Computed values

We ran HSE06 on r2SCAN geometries on a Zn atom (bonded to 4 O; 3.37 Å from the defect) at interstitial H (charge -1; as H on metal; nearest metals Ga at 1.6 Å, In at 2.1 Å, In at 2.9 Å, Zn at 3.4 Å and Ga at 3.7 Å) in amorphous phase of In-Ga-Zn-O with 2:1:3 cation stoichiometry (remark: such values missed their lab check; a learned potential made the glass; usually not the lowest form at this charge; includes a lasting rearrangement of the glass) and found that its zinc-67 quadrupolar coupling C_Q is 27.2 MHz.
When a Zn atom (bonded to 4 O at 1.91 to 2.30 Å) in amorphous oxide of In and Zn in the atomic ratio 1:1 (no defects, quench #5) is calculated with LAK on r2SCAN geometries (remark: such values missed their lab check; a learned potential made the glass), the zinc-67 quadrupolar coupling C_Q is 37.1 MHz.